Simulation summary

We ran r²SCAN on Cd3Mg3S2Te4 (space group P3m1) and found that its bulk modulus B is 44 GPa. We ran PET-OMat-S (machine-learned potential) on Cd5 Mg2 O7 (space group Imm2) and found that its bulk modulus B is 96 GPa. When RbRhS2 (space group R3m) (on the lattice of CsRhS2) is calculated with BEEF-vdW, the bulk modulus B is 44 GPa. When Fe4 Pd3 Pt1 (space group C2/m) is calculated with SevenNet-0 (machine-learned potential), the bulk modulus B is 121 GPa. When Al4 Co5 Mo2 Ni1 (space group I4/mmm) is calculated with PET-OMat-S (machine-learned potential), the bulk modulus B is 193 GPa. We ran SevenNet-0 (machine-learned potential) on Mg1 Se2 Zn1 (space group R3m) and found that its bulk modulus B is 51 GPa. When TiGa7 (space group Fm-3m) (on the lattice of TiAl7) is calculated with SevenNet-l3i5 (machine-learned potential), the bulk modulus B is 96 GPa. When AlB2-type NbB2 (space group P6/mmm) is calculated with r²SCAN, the bulk modulus B is 297 GPa.